First-principles data

Formula  Space group  System  Functional  Result
HfGeO4  C2/c, #15  B(Ge), 1 of 4 replaced  DFT-HSE06  calculated largest energy gap near the Fermi level 4.796 eV; calculated HOMO-LUMO energy gap ΔE_HL 0.289 eV; total spin moment per cell 1 μ_B; max. atomic spin moment m_s 0.218 μ_B
Rb2NaTlF6  Fm-3m, #225  -  DFT-PBEsol  calculated largest energy gap near the Fermi level 3.724 eV; calculated HOMO-LUMO energy gap ΔE_HL 3.724 eV